DFT results

Q: What does r²SCAN give for a complex of a substitutional tin impurity at the hafnium site and a substitutional lanthanum impurity at the hafnium site in baddeleyite-type HfO2 (lowest-energy configuration for each charge state) (remark: the pair may not be bound; its two charges lie on unlike sites or axes; not checked against measurements)?
A: The transition level ε(−1/−3) measured from the VBM is 3.99 eV, the pressure coefficient of ε(-1/-3) − EV is 59 meV/GPa and the d[EC − ε(-1/-3)]/dP is -54 meV/GPa.